Simulation summary

compound  case  method  nearest-neighbour O_ads–Mo_surf distance [Å]  C–H bond length in the adsorbate [Å]  C–O bond length in the adsorbate [Å]  O–H bond length in the adsorbate [Å]
CH3OH adsorbed on Mo(110) precovered with 5.3 Cl per nm²  1.12 nm² cell  rev-vdW-DF2  2.24  1.10  1.44  0.99